Calculated properties

Within r2SCANh, Ga2Au (space group Fm-3m) is found to have a K_0 of 89 GPa.